intermetallic IrCo₄Al₅(1 1 0) surface (space group P4/mmm), 8.1-Å-thick slab | DFT (PBEsol) (remark: doubtful) | N(E) within ~0.2 eV of EF 0.695 states/eV per atom
Y₂SbTe (space group R3̄m) | r2SCAN-L | N(E) within ~0.2 eV of EF 0.429 states/eV per atom | ⟨vF⟩ 6.187 10⁵ m/s
Mo2Co3NiSi6 (space group Pm) | DFT (r2SCAN) | formation energy -0.31 eV per atom
yttrium scandium selenide (YScSe₂) (space group R3m), (112̄0) face, 5.7-Å-thick slab | BEEF-vdW (remark: doubtful: it includes the strain energy of another functional's geometry) | E_surf 0.92 J/m²
Y2ZnSn (space group P-1), As substituting for Sn, 1 in 8 | BEEF-vdW | N(E) within ~0.4 eV of EF 0.930 states/eV per atom
intermetallic Rh₂NiZn₄ (space group I4/mmm), gold atom occupying a zinc lattice site, sublattice concentration 1/16 | PET-MAD-S 1.6 (machine-learned potential) | substitution energy E_sub 1.09 eV
CeCuOTe (space group P4/nmm), (100) surface, 6.0 Å film | PBEsol+SOC | workfunction 2.72 eV
NiSeS (space group R-3m) | r2SCAN+rVV10 | formation energy -0.36 eV per atom
barium platinum gallium arsenide (Ba₂Pt₆GaAs) (space group R3̄m), neutral gallium interstitial, pure-element reservoirs, 30-atom supercell | hybrid DFT (HSE06) (remark: doubtful: it includes the strain energy of another functional's geometry) | ΔEf 0.78 eV
intermetallic Co₄Pt₃Pd (space group P4/mmm), gallium atom occupying a cobalt lattice site (next to 4 Co, 4 Pd and 4 Pt), 12.5% Ga substitution | DFT (PBEsol) | cell length a 2.670 Å | unit cell dimension c 14.65 Å | average bond length at the dopant site (12 nearest neighbors) 2.660 Å | ΔV_atom/V_atom 1.303 %
V2CS (space group R-3m) | hybrid DFT (HSE06) | calculated band gap 0.00 eV
Tl2MnSnCl6 (space group R-3) | DFT (r2SCAN) (remark: not the ground state) | CBM effective mass 0.70 m_0